Within DFT-PBEsol, Au2CuIn (space group I4/mmm) is found to have a density of states N(E) averaged over approximately EF ± 0.2 eV of 0.278 states/eV per atom, a ⟨vF⟩ of 13.22 10⁵ m/s, a G_VRH of 19.32 GPa, an E_VRH of 55.38 GPa, an elastic modulus C11 of 154.9 GPa and an elastic modulus C12 of 120.8 GPa.
Within DFT-r2SCAN, RbCsZn2As2 (space group P-3m1) is found to have a hole eff. mass (directional harmonic avg.) of 0.130 m0.
Within DD-PBE0, Mg3ZnO4 (space group I4/mmm) is found to have a calculated direct gap Eg,dir of 6.632 eV.
Hf2VS3Se3 (space group R3) was studied in DFT-HSE06, where its magnetic moment per atom equals 0.1 μB/atom.
ScInS2 (space group P6_3/mmc) was studied in DFT-PBEsol, where its incompressibility equals 54 GPa.
Within DFT-PBEsol, V5Zn (space group Cmmm) (on the lattice of V5Au) is found to have a density of states N(E) averaged over approximately EF ± 0.2 eV of 1.107 states/eV per atom.
Ba3SrBi2O (space group Immm) was studied in MACE-MPA-0 (machine-learned potential), where its G_VRH equals 19.76 GPa, its E_VRH equals 48.93 GPa, its frequency of the highest optical mode at Γ in the computed cell equals 185.0 1/cm, its polycrystalline Poisson's ratio ν (Hill average) equals 0.238, its speed of sound (longitudinal, polycrystalline) equals 3.081 km s⁻¹ and its polycrystalline transverse sound velocity equals 1.806 km s⁻¹.
ZnSc2SnN4 (space group I-4) (on the lattice of ZnAl2SnN4) was studied in DFT-PBEsol, where its total (electronic + ionic) dielectric constant equals 11.